DFT (r2SCAN) gives SrNi₂Ge₂ [P4/nmm] an optical dielectric constant (real part, 633 nm) of -7.0 and an imaginary part of the dielectric constant at a wavelength of 633 nm of 10.
r²SCAN+rVV10 predicts that C₁₄H₁₀Cl₃NO₄ [C2] has an average volume per atom of 11.2 Å³/atom.